DFT results

Q: What does evGW0@r2SCAN give for monoclinic Ag2HgGeS3Te (Cm, No. 8) (biaxial ε_∥ = +1.5%, (001) plane) (remark: doubtful)?
A: The calculated band gap E_g is 0.64 eV.

When Al0.5In0.5N (alloy, wurtzite, P63mc) is measured, the optical gap is 2.56 eV (film, sputtered on sapphire, degenerate n-type 10^20-10^21 cm-3, Burstein-Moss shifted).
Q: What does HSE06 give for tetragonal ordered Al0.5In0.5N (P-4m2, No. 115) (ε_[100] = +3%, uniaxial)?
A: The calculated band gap E_g is 2.13 eV.